First-principles data

[DFT (r2SCAN)] rhombohedral LaAlO3 [R-3c], +1% biaxial strain in the (0001) plane: theoretical band gap = 4.45 eV [measured: unstrained LaAlO3 (perovskite, R-3c): band gap = 5.6 eV]